Computed values

* Pb7S5Te2 [C2/m]: DFT (PBEsol) elastic-constant Debye temperature TD 210.2 K